Calculated properties

| formula | case | theory | remark | Fermi level above the amorphous InGaZnO<sub>4</sub> VBM at which charge states +1 and 0 have equal formation energy [eV] |
|---|---|---|---|---|
| an O vacancy near the interface of amorphous SiO2 on amorphous InGaZnO4 | 2.2 Å into the amorphous InGaZnO4 from interface 2 | HISS | one site in one model; a metastable level in HSE06; the glass itself may hold the carrier; the same calculation in HSE06 missed its lab check | 2.72 |